Simulation summary

CH3CHOH on Ir(111) with 2.5 Me-amd nm⁻² preadsorbed, 1.61 nm² cell, Me-amd: N,N'-dimethylacetamidinate / rev-vdW-DF2 / shortest bond from adsorbate C to surface Ir: 2.14 Å / longest C-H bond length within the adsorbate: 1.11 Å / C-C bond length within the adsorbate: 1.51 Å / C-O bond length within the adsorbate: 1.43 Å / O-H bond length within the adsorbate: 0.99 Å